With r2SCAN ΔSCF, we obtain for an O atom (neighbours Ga at 1.83 Å (which has 4 O), Ga at 1.89 Å (4 O), Zn at 2.01 Å (4 O)) in amorphous mixed oxide of indium, gallium and zinc in the atomic proportions 1:3:2 (defect-free quenched configuration #4) (remark: not checked against measurements; a learned potential made the glass) a ΔBE(O 1s) relative to the O mean in the defect-free film of 0.15 eV. With HSE06 ΔSCF on r2SCAN geometries, we obtain for Si on Hf's site in HfSiO4 in I41/amd (charge 0, atom: O with 1 Si at 1.59 Å and 1 Hf at 1.99 Å, 3.0 Å from the defect) (remark: such values missed their lab check) a ΔEB(O 1s) relative to the perfect crystal of -0.97 eV. Calculations on an O atom (bonded to 2 Al at 1.79 to 1.89 Å and 1 Zn at 1.90 Å; 2.9 Å from the defect's centre; 0.1 Å into the amorphous InGaZn4O7 from the interface) at C on O's site with added H (charge +3; 1.8 Å into the amorphous InGaZn4O7 from the interface) in a stack of amorphous Al2O3 on amorphous InGaZn4O7 with r2SCAN ΔSCF on HSE06 geometries (remark: atoms' shifts narrowly missed their lab check; one small model of the interface; includes a wider rearrangement of the stack; a lower structure may be missing) yield a ΔBE(O 1s) vs. the interior mean of defect-free amorphous InGaZn4O7 of 0.59 eV. With r2SCAN ΔSCF, we obtain for the In_{Hf}-H_{i} complex in monoclinic hafnium oxide in No. 14 (charge 0, atom: O with 2 Hf at 2.01 to 2.03 Å and 1 In at 2.23 Å, 2.2 Å from the defect) (remark: such values missed their lab check) an O 1s binding energy shift with respect to the corresponding site in the pristine bulk of -0.33 eV, a ΔEB(O 1s) relative to the perfect-crystal O site average of -0.58 eV, an initial-state O 1s binding-energy shift with respect to the corresponding site in the pristine crystal of -0.26 eV and a screening contribution to the O 1s binding-energy shift with respect to the corresponding site in the pristine crystal of -0.07 eV. Calculations on an O atom (of a hydroxyl; neighbours Zn at 1.97 Å (which has 6 O), Ga at 2.17 Å (5 O), In at 2.22 Å (5 O); H at 1.000 Å; 1.0 Å from the defect) at interstitial H (charge -1; as a hydroxyl; nearest metals Zn at 2.5 Å, Zn at 2.5 Å, Zn at 2.6 Å, Ga at 2.7 Å and In at 2.8 Å) in amorphous In-Ga-Zn oxide (In:Ga:Zn = 1:1:2) with r2SCAN ΔSCF (remark: a learned potential made the glass; metals trap two of the electrons, and in HSE06 such forms are almost never as stable as charge +1; includes a lasting rearrangement of the glass; without the cell's charged background, about 0.2 eV higher per unit of positive charge) yield a ΔBE(O 1s) relative to the O mean in the defect-free film of 0.34 eV. Calculations on an O atom (in C8H11O2Si; bonded to C and Si; one of 2 alike) of the adsorbed product of the step Si-H* + SiPh(OMe)3 → Si-SiPh(OMe)2* + MeOH on Si(100)-(2×1), with one H on each dimer atom (coverage 0.85 per nm²) with HSE06 ΔSCF on r2SCAN+rVV10 geometries (remark: not checked against measurements; the product may have lower forms) yield a core-level O 1s binding-energy shift (relative to O bonded to C and Si in gaseous SiPh(OMe)3) of -1.07 eV. With PBEsol ΔSCF on HSE06 geometries, we obtain for an O atom (bonded to 2 Si at 1.67 to 1.81 Å and 1 Al at 1.89 Å; 4.6 Å from the defect's centre; 0.5 Å into the amorphous Al2O3 from the interface) at an O vacancy (charge +2; 1.7 Å into the amorphous SiO2 from the interface) in a stack of a-Al2O3 on a-SiO2 (remark: atoms' shifts narrowly missed their lab check; one small model of the interface; atoms move off their sites; not converged with the cell's size) a ΔBE(O 1s) vs. the interior mean of defect-free amorphous Al2O3 of 3.09 eV, an initial-state O 1s CLS vs. the mean line of the defect-free a-Al2O3 interior of 2.92 eV and a total minus initial-state O 1s BE shift, both measured from the mean line inside the amorphous Al2O3 with the defect absent of 0.17 eV. With HSE06 ΔSCF on r2SCAN geometries, we obtain for a Hg_{Al} center in sapphire (alumina) (charge -1, atom: O with 3 Al at 1.80 to 1.91 Å, 2.5 Å from the defect) (remark: such values missed their lab check) a ΔEB(O 1s) relative to the perfect crystal of -1.18 eV.